Calculations on vanadium substituting for Al in w-AlN (charge -1, spin 3/2, about C1 symmetry, nucleus: Al with 4 N at 1.84 to 1.90 Å, 3.13 Å from the atom with the most spin) with PBEsol on HSE06 geometries yield a quadrupole coupling constant C_Q(²⁷Al) of -3.65 MHz and a spin density integrated over the atom's Voronoi cell of 0.011 electrons. With DFT (r2SCAN), we obtain for an In atom (bonded to 4 O; to 5 O without the defect; 2.14 Å from the defect) at an O vacancy (charge +2; the missing O was bonded to 4 In; nearest metals In at 2.1 Å, In at 2.4 Å, In at 2.4 Å, In at 2.7 Å and In at 3.6 Å) in amorphous indium gallium zinc oxide with an atomic ratio of In:Ga:Zn = 10:1:1 (remark: such values missed their lab check, which had only other elements; a learned potential made the glass) a quadrupole coupling constant C_Q of ¹¹⁵In of 359 MHz and an electric field gradient asymmetry parameter of 0.64.